NbTaTi₂Si₂Ge₂ [Pmm2], 1 + 1 superlattice | DFT (PBE) | DOS within ~0.4 eV of EF 0.543 states/eV per atom